Simulation summary

With transition-state theory on HSE06-D3(BJ)//r2SCAN+rVV10, we obtain for bis(ethylcyclopentadienyl)ruthenium adsorbed on a full inhibitor layer of butyl(dimethylamino)dimethylsilane (bound by SiMe2(nBu)(NMe2) + H* → SiC6H15* + C2H7N; 2.1 per nm²), less one molecule per cell, on amorphous SiO₂ surface with an OH density of 4.1 nm⁻² (supercell area 1.45 nm², p_gas = 10 Pa) (remark: not checked against measurements; one patch of a glass that a learned potential made; the slab has a lower form; with estimated vibrations) a log10 θ_mol,eq (fractional, non-reactive) at 250 °C of -4.0.